DFT results

| crystal | case | method | remark | work function [eV] |
|---|---|---|---|---|
| NiFeCaAs2 | (100)-oriented film, ca. 8 Å thick | r²SCAN | not the ground state; doubtful | 4.2 |